Calculated properties

Calculations on triclinic Co4PdPt5Ni2 [P1, No. 1] with EAM (force field) yield a transverse speed of sound in a polycrystal of 2.026 km/s and an elastic Debye temperature of 289.7 K.

With PET-MAD-S 1.6 (machine-learned potential), we obtain for orthorhombic HfTi2Ir2PdZnIn2 [Amm2, No. 38] a transverse speed of sound in a polycrystal of 2.322 km/s and an elastic Debye temperature of 300.3 K.

With PET-OMAD-S (machine-learned potential), we obtain for La2Y3GaSe4 [Cm] a transverse speed of sound in a polycrystal of 2.187 km/s and an elastic Debye temperature of 248.1 K.

Calculations on Sc6As2Se3S [C2] with r2SCAN meta-GGA yield a transverse speed of sound in a polycrystal of 3.412 km/s and an elastic Debye temperature of 415.2 K.

Calculations on tetragonal Fe2Co2Pd [I4/mmm, No. 139] with DFT (PBEsol) yield a transverse speed of sound in a polycrystal of 3.012 km/s and an elastic Debye temperature of 442.1 K.

With MACE-MPA-0 (machine-learned potential), we obtain for Ni2CuAuTe8 [C2/m] a transverse speed of sound in a polycrystal of 1.613 km/s and an elastic Debye temperature of 180.2 K.

With MACE-MPA-0 (machine-learned potential), we obtain for CuPd4O8 [R3m] a transverse speed of sound in a polycrystal of 1.219 km/s and an elastic Debye temperature of 176.7 K.

With GFN1-xTB (tight binding), we obtain for Ga2Al2BP5 [Cm] a transverse speed of sound in a polycrystal of 3.670 km/s and an elastic Debye temperature of 450.3 K.

Calculations on trigonal IrCo4Pt [P-3m1, No. 164] with r2SCAN meta-GGA yield a transverse speed of sound in a polycrystal of 2.886 km/s and an elastic Debye temperature of 413.7 K.

With PET-OMat-S (machine-learned potential), we obtain for tetragonal Ti2Ni12AlGa [I4/mmm, No. 139] a transverse speed of sound in a polycrystal of 3.340 km/s and an elastic Debye temperature of 491.9 K.

With SevenNet-0 (machine-learned potential), we obtain for orthorhombic RuNi3Pt2 [Amm2, No. 38] a transverse speed of sound in a polycrystal of 1.987 km/s and an elastic Debye temperature of 282.8 K.

Calculations on Pb6STeSe4 [Cm] with MACE-MPA-0 (machine-learned potential) yield a transverse speed of sound in a polycrystal of 1.661 km/s and an elastic Debye temperature of 176.3 K.